Calculated properties

With HSE06, we obtain for Hf2RuSi2 (space group Immm) a B0 of 193 GPa.